formula	system	theory	remark	result
bare Ru(0001)	reaction Hf(MeCp)2Me2 → C14H19Hf* + H* (by C-H scission; Hf(MeCp)2Me2 = dimethylbis(methylcyclopentadienyl)hafnium) at a full inhibitor layer of butanethiol (bound by BuSH → C4H9S* + ½ H2; 5.7 per nm²), less one molecule per cell,, 1.57 nm² cell, gas at 10 Pa	transition-state theory on r2SCAN+rVV10	not checked against measurements; with estimated vibrations	Arrhenius activation energy of the reaction from the adsorbed state (250 °C) 1.61 eV; log10 of the prefactor of the reaction from the adsorbed state in s⁻¹ (250 °C) 11.2; log10 of the rate constant of the reaction from the adsorbed state in s⁻¹ (250 °C) -4.3; log10 of the reverse rate constant in s⁻¹ (250 °C) 4.9; log10 of the reaction probability per collision (250 °C) -17.0
amorphous SiO₂ with 4.1 OH per 100 Å² of surface	reaction O-H* + RuCpEt(CO)2 → O-RuEt(CO)2* + CpH (RuCpEt(CO)2 = dicarbonyl(cyclopentadienyl)(ethyl)ruthenium) at a full inhibitor layer of acetic acid (bound by AcOH + OH* → C2H3O2* + H2O; 3.4 per nm²), less one molecule per cell,, at a gas pressure of 10 Pa, in a 1.45 nm² simulation cell	transition-state theory on rev-vdW-DF2//r2SCAN+rVV10	not checked against measurements; one patch of a glass that a learned potential made; the slab has a lower form; with estimated vibrations	Arrhenius activation energy of the reaction from the adsorbed state (250 °C) 1.35 eV; log10 of the rate constant of the reaction from the adsorbed state in s⁻¹ (250 °C) -0.8; log10 of the reverse rate constant in s⁻¹ (250 °C) 7.5; Arrhenius activation energy of desorption of the gaseous product (250 °C) 0.81 eV; log10 of the rate constant of desorption of the gaseous product in s⁻¹ (250 °C) 8.7; log10 of the reaction probability per collision (250 °C) -13.9
clean germanium (100) surface with p(2×2) ordering of buckled dimers	reaction Si3H8 → SiH(SiH3)2* + H*, at a gas pressure of 10 Pa, in a 1.28 nm² simulation cell	transition-state theory on r2SCAN+rVV10	this method missed its lab check on sticking probabilities; a lower path may exist	Arrhenius activation energy of the reaction from the adsorbed state (250 °C) 0.45 eV; log10 of the prefactor of the reaction from the adsorbed state in s⁻¹ (250 °C) 13.2; log10 of the rate constant of the reaction from the adsorbed state in s⁻¹ (250 °C) 8.9; log10 of the reverse rate constant in s⁻¹ (250 °C) -4.4; log10 of the reaction probability per collision (250 °C) -2.5
amorphous HfO₂ with 6.7 OH per 100 Å² of surface	reaction [C4H10O3Si]H* + Hf(NMe2)4 → [C4H10O3Si]Hf(NMe2)3* + HNMe2 (Hf(NMe2)4 = tetrakis(dimethylamido)hafnium) at a full inhibitor layer of butyltrihydroxysilane (bound by Si(nBu)(OH)3 + OH* → SiC4H11O3* + H2O; 4.2 per nm²), less one molecule per cell,, at a gas pressure of 10 Pa, in a 1.19 nm² simulation cell	transition-state theory on optB88-vdW//r2SCAN+rVV10	not checked against measurements; one patch of a glass that a learned potential made; the reference layer relaxed to a lower form; with estimated vibrations	Arrhenius activation energy of the reaction from the adsorbed state (250 °C) 0.09 eV; log10 of the rate constant of the reaction from the adsorbed state in s⁻¹ (250 °C) 9.5; log10 of the reverse rate constant in s⁻¹ (250 °C) 7.3; log10 of the reaction probability per collision (250 °C) 0.0
clean (100) surface of TiN	reaction [C6H13S]* + Mo(CO)6 → [C6H13S]Mo(CO)5* + CO at a full inhibitor layer of hexanethiol (bound by HexSH → C6H13S* + ½ H2; 5.6 per nm²), at a gas pressure of 10 Pa, in a 1.78 nm² simulation cell	transition-state theory on rev-vdW-DF2//r2SCAN+rVV10	not checked against measurements; from a constrained structure, not a true saddle; its electronic state is in doubt; with estimated vibrations	Arrhenius activation energy of the reaction from the adsorbed state (250 °C) 6.10 eV; log10 of the rate constant of the reaction from the adsorbed state in s⁻¹ (250 °C) -48.2
clean W(110)	reaction Si(OH)(OtBu)3 → Si(OtBu)3* + OH* (Si(OH)(OtBu)3 = tris(tert-butoxy)(hydroxy)silane) at a full inhibitor layer of (dimethylamino)trimethylsilane (bound by SiMe3(NMe2) → SiC5H14N* + ½ H2; 2.0 per nm²), at a gas pressure of 10 Pa, in a 1.48 nm² simulation cell	transition-state theory on rev-vdW-DF2//r2SCAN+rVV10	not checked against measurements; an unconfirmed saddle; its electronic state is in doubt; with estimated vibrations	Arrhenius activation energy of the reaction from the adsorbed state (250 °C) 3.13 eV; log10 of the rate constant of the reaction from the adsorbed state in s⁻¹ (250 °C) -18.7; log10 of the reaction probability per collision (250 °C) -32.0
clean Cu(111)	reaction TiI4 → TiI3* + I*, at a gas pressure of 10 Pa, in a 0.88 nm² simulation cell	transition-state theory on r2SCAN+rVV10	this method missed its lab check on sticking probabilities	Arrhenius activation energy of the reaction from the adsorbed state (250 °C) 0.19 eV; log10 of the prefactor of the reaction from the adsorbed state in s⁻¹ (250 °C) 12.4; log10 of the rate constant of the reaction from the adsorbed state in s⁻¹ (250 °C) 10.6; log10 of the reverse rate constant in s⁻¹ (250 °C) 11.9; log10 of the forward rate per site in s⁻¹, ignoring the reverse reaction (250 °C) 4.0
amorphous MoO3 with 4.1 OH per nm² (a model of molybdenum's native oxide)	reaction O-H* + Ru(tmm)(CO)3 → O-Ru(CO)3(tmm·H)* (Ru(tmm)(CO)3 = tricarbonyl(trimethylenemethane)ruthenium) at a full inhibitor layer of pyridine (bound by pyridine → C5H4N* + H*; 2.0 per nm²), less one molecule per cell,, 1.46 nm² cell, gas at 10 Pa	transition-state theory on HSE06-D3(BJ)//r2SCAN+rVV10	not checked against measurements; a structure isn't fully relaxed; from a constrained structure, not a true saddle; one patch of a glass that a learned potential made; with estimated vibrations	Arrhenius activation energy of the reaction from the adsorbed state (250 °C) 0.88 eV; log10 of the rate constant of the reaction from the adsorbed state in s⁻¹ (250 °C) 4.7; log10 of the reverse rate constant in s⁻¹ (250 °C) 7.3; log10 of the forward rate per site in s⁻¹, ignoring the reverse reaction (250 °C) -2.2
w-CoO(0001) with a bridging OH density of 5.7 × 10¹⁴ cm⁻² (Co native oxide model)	reaction C4H9O3P* + H* + H2O → BuPO3H2 + OH* at a full inhibitor layer of butylphosphonic acid (bound by BuPO3H2 → PC4H10O3* + H*; 2.8 per nm²), at a gas pressure of 10 Pa, in a 1.40 nm² simulation cell	transition-state theory on rev-vdW-DF2//r2SCAN+rVV10	r2SCAN+rVV10 missed its lab check on layers' densities and losses; a higher saddle may lie on the way; an unconfirmed saddle; includes a rearrangement of the surface; this method nearly closes the oxide's gap; with estimated vibrations	Arrhenius activation energy of the reaction from the adsorbed state (250 °C) 1.33 eV; log10 of the rate constant of the reaction from the adsorbed state in s⁻¹ (250 °C) 2.6
clean Rh(111)	reaction [C6H5N]H* + Hf(NMe2)4 → [C6H5N]Hf(NMe2)3* + HNMe2 (Hf(NMe2)4 = tetrakis(dimethylamido)hafnium) at a full inhibitor layer of aniline (bound by aniline → C6H6N* + ½ H2; 3.0 per nm²), at a gas pressure of 10 Pa, in a 0.99 nm² simulation cell	transition-state theory on optB88-vdW//r2SCAN+rVV10	not checked against measurements; its electronic state is in doubt; r2SCAN+rVV10's magnetism here may be an artefact; with estimated vibrations	Arrhenius activation energy of the reaction from the adsorbed state (250 °C) 0.52 eV; log10 of the rate constant of the reaction from the adsorbed state in s⁻¹ (250 °C) 3.5; log10 of the reverse rate constant in s⁻¹ (250 °C) 6.1; Arrhenius activation energy of desorption of the gaseous product (250 °C) 0.79 eV; log10 of the rate constant of desorption of the gaseous product in s⁻¹ (250 °C) 10.7; log10 of the reaction probability per collision (250 °C) -3.9
Si₀.₅Ge₀.₅(100) with OH on each dimer's Si and H on its Ge, on alternate sides of the row	reaction Ru(tmm)(CO)3 → Ru(tmm)(CO)2* + CO (Ru(tmm)(CO)3 = tricarbonyl(trimethylenemethane)ruthenium) at a full inhibitor layer of (dimethylamino)trimethylsilane (bound by SiMe3(NMe2) + H* → SiC3H9* + C2H7N; 3.3 per nm²), less one molecule per cell,, at a gas pressure of 10 Pa, in a 1.22 nm² simulation cell	transition-state theory on HSE06-D3(BJ)//r2SCAN+rVV10	not checked against measurements; a spectator ligand has slipped on or left its metal; from a constrained structure, not a true saddle; one random arrangement of the alloy; the constraint may raise the top; the true top may be higher; with estimated vibrations	Arrhenius activation energy of the reaction from the adsorbed state (250 °C) 2.01 eV; log10 of the rate constant of the reaction from the adsorbed state in s⁻¹ (250 °C) -7.4; log10 of the reaction probability per collision (250 °C) -20.3
amorphous Al₂O₃ with 7.2 OH per 100 Å² of surface	reaction [C8H19O3P]* + Mo(CO)6 → [C8H19O3P]Mo(CO)5* + CO at a full inhibitor layer of octylphosphonic acid (bound by OctPO3H2 → OctPO3H2*; 4.5 per nm²), at a gas pressure of 10 Pa, in a 1.11 nm² simulation cell	transition-state theory on optB88-vdW//r2SCAN+rVV10	not checked against measurements; from a constrained structure, not a true saddle; one patch of a glass that a learned potential made; the reference layer relaxed to a lower form; the slab has a lower form; with estimated vibrations	Arrhenius activation energy of the reaction from the adsorbed state (250 °C) 5.31 eV; log10 of the rate constant of the reaction from the adsorbed state in s⁻¹ (250 °C) -38.9; log10 of the reaction probability per collision (250 °C) -49.8